{"compound": "trigonal ordered GaSe₀.₇₅S₀.₂₅", "space_group": "P3m1", "method": "SevenNet-0+D3(BJ) (machine-learned potential)", "heat of formation [eV per atom]": -0.61}